Calculations on a C atom (bonded to 3 H and O) of intact adsorbed MeOH on bare (0001)-oriented ruthenium surface (adsorbed at an areal density of 0.99/nm²) with PBEsol ΔSCF on r²SCAN+rVV10 geometries (remark: not checked against measurements) yield a core-level C 1s binding-energy shift (relative to C bonded to 3 H and O in gaseous MeOH, after adding the adsorbate-free surface's work function) of -1.29 eV.
Calculations on a C atom (in C9H22N3, which has no bond to the surface; bonded to H, N and 2 C; one of 2 alike) of reacted N,N'-diisopropyl-N'',N''-dimethylguanidine (turned into C9H22N3 (with H from the slab, with no bond to the surface)) on α-cristobalite SiO2(101) with 4.9 single silanols per nm² (coverage 0.61 per nm²) with PBEsol ΔSCF on r²SCAN+rVV10 geometries (remark: not checked against measurements; other products may be lower) yield a core-level C 1s binding-energy shift (relative to C bonded to H, N and 2 C in gaseous Hguan, 1.45, 1.52 and 1.53 Å from its heavy neighbours) of 1.23 eV.
Calculations on a C atom (bonded to 3 H and Si; one of 3 alike) of intact adsorbed SiMe3(NMe2) on fluorinated (-111) surface of monoclinic HfO2 with 18.3 F atoms per nm² (adsorbed at an areal density of 0.76/nm²) with HSE06 ΔSCF on r²SCAN+rVV10 geometries (remark: not checked against measurements; the surface is metastable, as it has a lower form; a bond of the surface opens) yield a core-level C 1s binding-energy shift (relative to C bonded to 3 H and Si in gaseous SiMe3(NMe2)) of 1.65 eV.
With HSE06 ΔSCF on r²SCAN+rVV10 geometries, we obtain for a C atom (bonded to O and Co, and to Si of the surface) of intact adsorbed Co(CO)3(NO) on bare Si(100) slab with p(2×2) dimer buckling (adsorbed at an areal density of 0.85/nm²) (remark: not checked against measurements; less sure, as electrons probably drifted into a level that the hole pulls down) a core-level C 1s binding-energy shift (relative to C bonded to O and Co in gaseous Co(CO)3(NO)) of -2.80 eV.
With PBEsol ΔSCF on r²SCAN+rVV10 geometries, we obtain for a C atom (bonded to 3 H and C) of intact adsorbed EtCOOH on bare (110)-oriented molybdenum surface (adsorbed at an areal density of 0.89/nm²) (remark: not checked against measurements) a core-level C 1s binding-energy shift (relative to C bonded to 3 H and C in gaseous EtCOOH, after adding the adsorbate-free surface's work function) of -1.54 eV.
Calculations on a C atom (bonded to 3 H and C) of intact adsorbed BuNH2 on a-Si3N4 with 4.3 NH2/nm² and 4.3 NH/nm² (adsorbed at an areal density of 0.86/nm²) with HSE06 ΔSCF on r²SCAN+rVV10 geometries (remark: not checked against measurements; one small patch, and a learned potential made the glass; the surface is metastable, as it has a lower form; a bond of the surface opens) yield a core-level C 1s binding-energy shift (relative to C bonded to 3 H and C in gaseous BuNH2) of -0.45 eV.